1. Sc$_{2}$Ge$_{2}$Te$_{5}$ [P-3m1], -3% biaxial strain in the (0001) plane: DFT-LDA average volume per atom 26.1 Å³ per atom
2. SnSiO$_{4}$ [P2$_{1}$]: HSE06@PBE calculated band gap E$_{g}$ 4.22 eV
3. In$_{2}$Ni$_{3}$Au$_{2}$ [Cm]: WC calculated band gap E$_{g}$ 0.00 eV
4. WReS3Se [P3m1]: PBE+D3(BJ) (remark: without LO-TO splitting) highest-frequency Γ mode without LO–TO splitting 413 cm-1
5. ZrTiSrPbO$_{6}$ [F-43m], on the lattice of BaSrTiZrO6: GGA-PBEsol (remark: without LO-TO splitting) highest-frequency Γ mode without LO–TO splitting 805 cm-1
6. GaYN$_{2}$ [P-4m2], +1.5% uniaxial strain along [001]: GW (G0W0@PBE) calculated E$_{g}$ (direct) 2.326 eV
7. rutile-type vanadium difluoride, +1% biaxial strain in the (001) plane, other dimensions held: r²SCAN0 highest spin moment of any atom 2.739 μ_B
8. PtSnHf$_{2}$S$_{8}$ [P2/m], -2.4% uniaxial strain along [100], other dimensions held: PBE+D3(BJ) electron band mass 0.45 m_0
9. BiSb$_{3}$Te$_{6}$, isolated sheet, +2% biaxial strain in its plane: GGA-PBE EA 4.68 eV
10. Al$_{3}$Ga$_{2}$P$_{3}$As$_{2}$ [Imm2]: PET-MAD-S 1.6 (machine-learned potential) E$_{f}$ -0.60 eV/atom
11. VCl3, sheet: GGA-PBE highest spin moment of any atom 1.911 μ_B
12. AlCoRuNb [P4mm], +2% uniaxial strain along [001]: GGA-PBE average volume per atom 14.1 Å³ per atom
13. zirconium(IV) fluoride [Ccce]: PBE+D3(BJ) theoretical density 4.450 g/cm³, average distance from each atom to its closest neighbor 2.126 Å, lattice constant a 5.012 Å, lattice parameter b 9.969 Å, lattice parameter c 4.995 Å, average distance from the F site to its first coordination shell 2.131 Å; vs observed: ZrF4 (C2/c): density = 4.6 g/cm³ (289 K)
14. TaWC2 [C2/m]: GGA-PBEsol E$_{f}$ -0.24 eV/atom
15. GaH$_{2}$F [P4/mmm]: GGA-PBE (remark: without LO-TO splitting) highest-frequency Γ mode without LO–TO splitting 1687 cm-1
16. cadmium selenochromite [Fd-3m], on the lattice of CdCr2S4: GGA-PBEsol magnetic moment per atom 0.85 μ_B/atom; vs observed: unstrained CdCr2Se4 (spinel, Fd-3m): saturation moment per atom = 0.854 μB